amorphous MoO3 with 4.1 OH per nm² (a model of molybdenum's native oxide), H2O adsorbed on a full inhibitor layer of ethanol (bound by EtOH + OH* → C2H5O* + H2O; 3.4 per nm²), 1.46 nm² cell by r2SCAN+rVV10 (remark: one patch of a glass that a learned potential made) → closest O···Mo contact, O of the molecule to Mo of the surface 2.39 Å, closest H···O contact, H of the molecule to O of the surface 2.02 Å, adsorbate net charge from Bader analysis 0.04 e